Simulation summary

| Formula | System | Functional | Remark | Transition level above valence band of amorphous Si3N4 (+4/+3) [eV] |
|---|---|---|---|---|
| silicon interstitial close to the SiO2/Si3N4 interface | 6.6 Å into the amorphous Si3N4 from interface 2, bonded to 4 N at charge +4, bonded to 1 H + 2 N + 1 Si at charge -2 | DFT (r2SCAN) | one site in one model; a metastable level in HSE06; the glass itself may hold the carrier; includes a wider rearrangement of the stack; its rebonding leaves an atom further out short of a bond; the defect moves or rebonds away from this site; not converged with the cell's size; the same calculation in HSE06 missed its lab check | 0.53 |